With DFT-PBE, we obtain for a neutral S-on-Se antisite in LuNaSSe in I41md (32-atom cell, from the pure elements) an E_form of -0.36 eV. Calculations on a neutral Se-on-Sn antisite in stannite Cu2HgSnSe4 in I-42m (32-atom cell, from the pure elements) with DFT-r2SCAN yield an E_form of 2.39 eV. With DFT-PBE, we obtain for a neutral chlorine-site vacancy (V_{Cl}) (4-fold site) in KSn₂Cl₅ in Fmmm (32-atom cell, from the pure elements) (remark: doubtful: the cell's symmetry or starting geometry may have kept it from a lower structure) an E_form of 3.21 eV. Calculations on a neutral Cr-on-Mn antisite in MnCr2S4 in Fd-3m (28-atom cell, from the pure elements) with DFT-PBEsol yield an E_form of 0.75 eV. With DFT-PBEsol, we obtain for a neutral germanium-site vacancy (V_{Ge}) in MgGeO₃ (magnesium metagermanate) in R32 (40-atom cell, from the pure elements) an E_form of 10.80 eV. Calculations on neutral carbon on the boron site (C_{B}) (next to 5 B and 1 C) in boron carbide (B₁₃C₂) (30-atom cell, C-rich) with DFT-r2SCAN yield an E_form of 0.01 eV. With DFT-PBE, we obtain for a neutral O interstitial in BaCuB2O5 in C2 (27-atom cell, from the pure elements) (remark: doubtful) an E_form of 0.96 eV. With MACE-MPA-0 (machine-learned potential), we obtain for neutral sulfur on the selenium site (S_{Se}) in ordered CdS₀.₅Se₀.₅ in Pmn2₁ (32-atom cell, from the pure elements) an E_form of -0.03 eV. Calculations on neutral tungsten on the selenium site (W_{Se}) (site 1 of 3) in ordered WS₀.₅Se₁.₅ in P3m1 (24-atom cell, from the pure elements) with rev-vdW-DF2 yield an E_form of 5.85 eV. Calculations on the neutral silver self-interstitial (Agᵢ) in monoclinic silver(I) carbonate (36-atom cell, from the pure elements) with DFT-PBEsol yield an E_form of 2.39 eV. Calculations on a neutral In-on-Cu antisite (site 3 of 4) in InCu7O4 in C2/m (24-atom cell, from the pure elements) with r²SCAN+SOC (remark: doubtful: it includes the strain energy of another functional's geometry) yield an E_form of -0.14 eV. Calculations on neutral antimony on the calcium site (Sb_{Ca}) (site 1 of 2) in Ca₄In₄SbAs₃ in R3m (24-atom cell, from the pure elements) with RPBE (remark: doubtful: it includes the strain energy of another functional's geometry) yield an E_form of 2.46 eV. Calculations on a neutral Ga vacancy in zinc-blende GaP in F-43m (32-atom cell, P-rich) with PBE+D3(BJ) yield an E_form of 3.72 eV. With PBEsol+D3(BJ), we obtain for a neutral H interstitial in ZnSe in P6422 (24-atom cell, Zn-rich) (remark: doubtful: it includes the strain energy of another functional's geometry) an E_form of 1.40 eV. Calculations on a neutral interstitial lithium atom (Liᵢ) in Ga₅AlAs₆ in Pm (24-atom cell, from the pure elements) with DFT-PBEsol (remark: doubtful) yield an E_form of 0.16 eV. Calculations on a neutral tungsten-site vacancy (V_{W}) in W₂MoSi₆ in C222 (36-atom cell, from the pure elements) with DFT-PBE (remark: doubtful: it includes the strain energy of another functional's geometry) yield an E_form of 2.06 eV. With SevenNet-l3i5 (machine-learned potential), we obtain for a neutral Zn vacancy (site 1 of 6) in Zn2SeTe in Pm (24-atom cell, from the pure elements) an E_form of 1.93 eV. Calculations on a neutral aluminum-site vacancy (V_{Al}) (site 2 of 2) in InGaAl₂O₆ in R3 (40-atom cell, from the pure elements) with MACE-MPA-0+D3(BJ) (machine-learned potential) yield an E_form of 12.05 eV. Calculations on a neutral Cu-on-S antisite (next to 2 Cu and 4 Ga) in CuGaS2 in P4/mmm (32-atom cell, from the pure elements) with DFT-r2SCAN yield an E_form of 2.19 eV. With SevenNet-0 (machine-learned potential), we obtain for a neutral Ga-on-As antisite (site 3 of 6) in InGa2As3 in Pm (24-atom cell, from the pure elements) an E_form of 1.08 eV. With DFT-PBE, we obtain for a neutral cadmium-site vacancy (V_{Cd}) (site 1 of 3) in CdZnSSe in P3m1 (36-atom cell, from the pure elements) an E_form of 2.80 eV. With DFT-PBE, we obtain for a neutral carbon-site vacancy (V_{C}) (next to 2 Mo, 3 Ta and 1 W) in Ta₂WMoC₄ in Amm2 (24-atom cell, from the pure elements) (remark: doubtful: it includes the strain energy of another functional's geometry) an E_form of 1.34 eV. Calculations on a neutral Sb-on-Ga antisite (site 1 of 2) in InGa3Sb4 in P-4m2 (32-atom cell, from the pure elements) with revPBE+D3(BJ) (remark: doubtful: it includes the strain energy of another functional's geometry) yield an E_form of 1.68 eV. With MACE-MPA-0 (machine-learned potential), we obtain for a neutral Zn vacancy in Zn4SnSiO8 in I-4 (28-atom cell, from the pure elements) an E_form of 5.39 eV. With DFT-PBEsol, we obtain for a neutral tellurium-site vacancy (V_{Te}) in PbCdSeTe in R3m (28-atom cell, from the pure elements) (remark: doubtful: it includes the strain energy of another functional's geometry) an E_form of 2.02 eV. With DFT-PBE, we obtain for a neutral germanium-site vacancy (V_{Ge}) (site 2 of 4) in ordered Ge₀.₇Si₀.₃ in Imm2 (30-atom cell, Si-rich) (remark: doubtful: it includes the strain energy of another functional's geometry) an E_form of 2.17 eV. Calculations on the neutral nickel self-interstitial (Niᵢ) in Ni (nickel) (27-atom cell, from the pure elements) with EAM (force field) yield an E_form of 6.46 eV. Calculations on neutral sulfur on the selenium site (S_{Se}) (site 2 of 2) in ordered ZnS₀.₆Se₀.₄ in Cm (30-atom cell, from the pure elements) with SevenNet-l3i5 (machine-learned potential) yield an E_form of -0.24 eV. With rev-vdW-DF2, we obtain for a neutral Nb vacancy in NbMo in Cmmm (32-atom cell, Mo-rich) (remark: doubtful: it includes the strain energy of another functional's geometry) an E_form of 3.52 eV. With SevenNet-l3i5+D3(BJ) (machine-learned potential), we obtain for a neutral phosphorus-site vacancy (V_{P}) in zinc-blende aluminium phosphide in F4̄3m (54-atom cell, P-rich) an E_form of 4.05 eV. Calculations on a neutral As vacancy (site 1 of 5) in Al6PAs5 in Cm (24-atom cell, from the pure elements) with DFT-r2SCAN (remark: doubtful: it includes the strain energy of another functional's geometry) yield an E_form of 4.34 eV. Calculations on neutral bismuth on the sulfur site (Bi_{S}) in Pd₃Bi₂S₂ in R3̄m (28-atom cell, from the pure elements) with DFT-PBEsol yield an E_form of 0.67 eV.